## a Si vacancy near the interface of nitrided SiO2 on Si(110), 8.4 Å into the Si from interface 1, at a site bonded to 4 Si
HSE06 hybrid DFT results
remark: one site in one model; this method missed its lab check
isotropic Si-29 hyperfine coupling constant of the atom with the largest spin density, charge state +1: -268.9 MHz

## clean Si(001)-2×1, strained by −3.0% in its plane, reaction Ga (second layer) + Si (top layer) → Ga (top layer) + Si (second layer) (direct exchange between the top two layers; the two bonded atoms swap places directly, with no adatom or vacancy to help), 2.22 nm² cell
transition-state theory on HSE06-D3(BJ)//r²SCAN+rVV10 results
remark: not checked against measurements; its electronic state is in doubt; the reference surface relaxed to a lower form
log₁₀ of the first-order rate constant for barrier crossing at 400 °C, in s⁻¹: 5.7
log₁₀ of the first-order rate constant for barrier crossing at 600 °C, in s⁻¹: 7.5
log₁₀ of the first-order rate constant for barrier crossing at 800 °C, in s⁻¹: 8.6
log₁₀ of the first-order rate constant for barrier crossing at 1000 °C, in s⁻¹: 9.3

## MoSi2 in No. 139, Si_i
DFT (PBEsol) results
remark: the same calculation in r2SCAN missed its lab check on diffusion in compounds; a lower path may exist; may not be converged with the cell's size
activation enthalpy for diffusion parallel to c, ΔH_f + ΔH_m, at stoichiometry and 300 °C: 7.80 eV

## NiCl2(10-14), ligand transfer Cl* + CH3COOH → CH3COO* + HCl, which hands CH3COO to a top Ni atom (originally bonded to 5 Cl), 1.44 nm² cell
r²SCAN+rVV10 results
remark: this method missed its lab check on barriers
energy barrier from the adsorbed state: 1.15 eV
transition state energy with respect to the separated reactants: 0.08 eV
reverse activation energy from the adsorbed products: 0.01 eV
overall energy barrier, desorption included (largest energy rise from any state to any later state): 1.32 eV